When Mn substituting for Cu in MoCuAl4 in P4/mmm (1 in 4) is calculated with DFT-HSE06, the electronic density of states near the Fermi level (within about 0.4 eV) is 0.393 states/eV per atom, the degree of spin polarisation around E_F is -7.12 %, the cell spin magnetic moment is 6.132 Bohr magnetons and the highest spin moment of any atom is 4.110 Bohr magnetons.
When ThCrS₃ in #62 is calculated with DFT-PBEsol (remark: not the ground state), the electronic density of states near the Fermi level (within about 0.4 eV) is 0.510 states/eV per atom, the degree of spin polarisation around E_F is -16.57 % and the highest spin moment of any atom is 2.134 Bohr magnetons.
We ran BLYP on Mg₃Zn₂Sn in #123 (remark: doubtful) and found that its electronic density of states near the Fermi level (within about 0.4 eV) is 0.335 states/eV per atom.
We ran r2SCAN+SOC on neutral antisite Hf on the Ti sublattice (site 1 of 4) in HfTi₄NbN₆ in #156 (periodic cell with 48 atoms) and found that its electronic density of states near the Fermi level (within about 0.4 eV) is 0.404 states/eV per atom.
We ran DFT-PBEsol on Zn at the Al position in P-Ti₃AlC (on 1 of 8 sublattice sites) and found that its electronic density of states near the Fermi level (within about 0.4 eV) is 0.633 states/eV per atom.
We ran DFT-r2SCAN on Sc₆PAs₅ in #12 and found that its electronic density of states near the Fermi level (within about 0.4 eV) is 0.114 states/eV per atom.
We ran DFT-PBEsol on a neutral Mn interstitial in MnPd5As in P4/mmm (28-atom cell) and found that its electronic density of states near the Fermi level (within about 0.4 eV) is 0.316 states/eV per atom, its degree of spin polarisation around E_F is 28.95 %, its cell spin magnetic moment is 23.12 Bohr magnetons and its highest spin moment of any atom is 4.083 Bohr magnetons.
We ran r2SCAN+D3(BJ) on La₂YRh₄Sb₃ in #115 and found that its electronic density of states near the Fermi level (within about 0.4 eV) is 0.689 states/eV per atom.